Co3NiGe8 in C2, neutral Co-on-Ge antisite (site 1 of 4), 36-atom cell, from the pure elements | MACE-MPA-0 (machine-learned potential) | formation energy 0.8 eV
Pb6S3Se2Te in P-3m1, no. 164, neutral antisite tellurium on the selenium sublattice (Te_Se), vs. pure elements, 36 atoms/cell | PBEsol | formation energy 0.5 eV
Ca3Pd4Bi2 in C2/m, no. 12, neutral palladium vacancy (V_Pd) (9-fold site), vs. pure elements, 36 atoms/cell | r2SCAN | formation energy 1.0 eV
In3GaAl2P6 in Cm, no. 8, neutral interstitial copper (Cu_i), vs. pure elements, 36 atoms/cell | vdW-DF3-opt2 (remark: doubtful: it includes the strain energy of another functional's geometry) | formation energy 1.7 eV